Computed values

We ran r2SCAN on ScCoNi2B2 in Cccm (remark: doubtful: the cell and its end members may not have kept one structure) and found that its mixing energy relative to ScCo3B2 and ScNi3B2 in the P6/mmm structure is -19.05 meV atom⁻¹.
When Sc2Co5NiB4 in Cmmm is calculated with RPA@r²SCAN (remark: doubtful: the cell and its end members may not have kept one structure), the mixing energy relative to ScCo3B2 and ScNi3B2 in the P6/mmm structure is -9.153 meV atom⁻¹.